PBEsol predicts that Br<sub>5</sub>Fr<sub>2</sub>IRb<sub>4</sub> [C2/m] (remark: doubtful) has a m<sub>h</sub>* (harmonic average over directions) of 2.172 mₑ.